Computed values

With PET-OMat-S (machine-learned potential), we obtain for tetragonal AuNiO2 (P-4m2) a volume of 13.0 A^3/atom.
With SCAN, we obtain for rhombohedral SnGeO4 (R-3m) (remark: doubtful) a hole conductivity effective mass (directional harmonic mean) of 3.774 mₑ.
With DFT-PBEsol, we obtain for GdYH2O4 (Pm) a formation energy per atom of -2.73 eV atom⁻¹.
With DFT-r2SCAN, we obtain for orthorhombic NiAl2 (Immm) (-1.6% (001) biaxial strain) a lowest optical-branch frequency at the BZ center (negative for an imaginary mode) of 212.7 cm^-1.